Computed values

Crystal  Space group  Theory  Remark  net spin moment [μB/atom]
K4Zn7Sn6Sb10  P-4  DFT-HSE06  -  0.00
Ag₂PtO₃  Cm  r²SCANh  -  0.00
anti-B-sesquioxide-type Mg3N2  C2/m  r²SCANh  -  0.00
Mg₂Si₅O₁₂  Pmma  DFT-r2SCAN  -  0.00
ordered Sn₀.₅Si₀.₅Se₂  I4̄  DFT-r2SCAN  -  0.00
Tl₂ReTcS₄  P1  r²SCAN+rVV10  -  0.00
Ba2OSe  Pnma  r²SCAN+rVV10  -  0.00
Mg₃ZnInAsSe₄  R3m  DFT-r2SCAN  -  0.00
Ca₉Pd  P3̄1m  DFT-r2SCAN  -  0.00
Ni₂Be₃Ge  P3̄m1  DFT-r2SCAN  -  0.00
ScBeCF  R3̄m  rev-vdW-DF2  -  0.00
ordered Hf₀.₅Ti₀.₅N  P4/mmm  DFT-r2SCAN  -  0.00
NbP₄O₁₂  Pbcn  DFT-r2SCAN  the magnetic order is undecided  0.06
ordered CaGdTiTa₀.₇₅Nb₀.₂₅O₇  P2/m  DFT-r2SCAN  -  0.00
AcAuO₂  R3̄m  r²SCANh  -  0.00
RbAl3SiSb2  Ama2  DFT-HSE06  -  0.00
manganese sulfide  P6₃/mmc  r²SCAN+U  -  0.00
Pb₆Lu₂O₉  Cccm  DFT-r2SCAN  -  0.00
KBaYWO6  P42/mmc  r²SCAN+rVV10  -  0.00
SbClF₆  C2/m  r²SCAN+rVV10  -  0.00
AlSnSbO₆  P312  DFT-r2SCAN  -  0.00
Li₂MgF₄  R3̄m  rev-vdW-DF2  -  0.00
PdPtHg2  I4/mmm  DFT-r2SCAN  -  0.00
Ta₄PtP  P4/mcc  DFT-r2SCAN  -  0.00
NbV₃O₄(AsO₄)₄  P4  r²SCAN+rVV10  -  0.00
ScTa₃O₆  R3̄  DFT-r2SCAN  -  0.00
KNaNi2O4  P1  r²SCAN+U  -  0.00
MgAl₂Si₃O₁₀  P1̄  DFT-r2SCAN  -  0.00
LiAlTa2O5  P-6c2  DFT-r2SCAN  -  0.00
Ba₃Hf₄Ta₄O₂₁  Cmcm  DFT-r2SCAN  -  0.00
Mo2O5Cl2  Cmc21  DFT-r2SCAN  -  0.00
calcium tetraborate  Pmn2₁  DFT-r2SCAN  -  0.00